Calculated properties

Formula  Case  Method  Remark  0 K thermochemical limit for the reaction [eV]
Cl-atom loss on electron ionization of gaseous CCl2BrI (products: CClBrI⁺ + Cl + 2 e⁻)  -  r²SCAN-D4//ωB97X-D3(BJ)  -  10.40
gas-phase ion-pair formation e⁻ + Sn(NMe2) → Sn⁺ + NMe2⁻ + e⁻  -  r²SCAN-D4//ωB97X-D3(BJ)  not checked against measurements  9.29
F-atom loss on electron ionization of gaseous CF3CHF (products: C2HF3⁺ + F + 2 e⁻)  parent molecule: 1,2,2,2-tetrafluoroethyl radical  r²SCAN-D4//ωB97X-D3(BJ)  not checked against measurements  12.75
H-atom loss on electron ionization of gaseous MoH2Cl2 (products: MoHCl2⁺ + H + 2 e⁻)  -  B2GP-PLYP-D3(BJ)//ωB97X-D3(BJ)  not checked against measurements  11.13
gas-phase dissociative electron attachment e⁻ + MoCp2Cl → MoCpCl⁻ + Cp  -  PBE0-D3(BJ)//ωB97X-D3(BJ)  not checked against measurements  2.75
the gas-phase dissociative electron attachment e⁻ + PbF2 → PbF + F⁻  -  PBE0-D3(BJ)//ωB97X-D3(BJ)  not checked against measurements  1.11
gas-phase reaction e + CoCl2(AsH3) → AsH3⁺ + CoCl2 + 2e  -  r²SCAN-D4//ωB97X-D3(BJ)  not checked against measurements  10.31
gas-phase dissociative ionization e⁻ + SnH3(SiMe3) → SnH2(SiMe3) + H⁺ + 2 e⁻  -  ωB97M-V//ωB97X-D3(BJ)  not checked against measurements  16.57
Br-atom loss on electron ionization of gaseous InH2Br (products: InH2⁺ + Br + 2 e⁻)  -  PBE0-D3(BJ)//ωB97X-D3(BJ)  not checked against measurements  10.36
gas-phase dissociative electron attachment e⁻ + CoCl2(SMe2) → CoCl(SMe2) + Cl⁻  -  PBE0-D3(BJ)//ωB97X-D3(BJ)  not checked against measurements  0.18
electron-induced ionization and fragmentation of an isolated CF3COOH molecule into a weakly bound CF3CO2⁺ complex and atomic hydrogen (2 outgoing electrons)  parent molecule: trifluoroacetic acid  r²SCAN-D4//ωB97X-D3(BJ)  -  12.17
gas-phase negative ion formation via e⁻ + AlCl2(AsH3) → AlCl(AsH3) + Cl⁻  -  CCSD(T)//ωB97X-D3(BJ)  not checked against measurements  -0.22
the gas-phase dissociative electron attachment e⁻ + Al(NCO) → Al⁻ + NCO  -  r²SCAN-D4//ωB97X-D3(BJ)  not checked against measurements  4.56
gas-phase dissociative ionization e⁻ + RuCp(CO)2 → RuCp(CO) + CO⁺ + 2 e⁻  -  ωB97M-V//ωB97X-D3(BJ)  not checked against measurements  16.34
dissociative ionization of gaseous SrI by electron impact to form Sr⁺ + I + 2 e⁻  -  CCSD(T)//ωB97X-D3(BJ)  not checked against measurements; the neutral has a lower form  8.44
capture of a free electron by vapor-phase BCl(PH3) with dissociation to BCl⁻ + PH3  -  PBE0-D3(BJ)//ωB97X-D3(BJ)  not checked against measurements; a ground state's spin is unsure; the neutral has a lower form  -0.02